First-principles data

- NaSrBi, (10-10) film, about 7 Å thick (on the ordered crystal's own axes): DFT (LDA) IP 3.4 eV
- copper selenophosphate (space group No. 215): DFT (r2SCAN) density of states within about 0.4 eV of the Fermi energy 0.346 states/eV per atom
- CoMn2Ge (space group No. 123), V_{Co} (q = 0) center, 32-atom host supercell: DFT (PBEsol) average outward relaxation of the first-neighbor shell around the defect -0.007 Å, maximum displacement of a host atom from its unrelaxed position 0.027 Å
- MgK2H3F (space group No. 71): r²SCAN+D4 average volume per atom 15 Å3/atom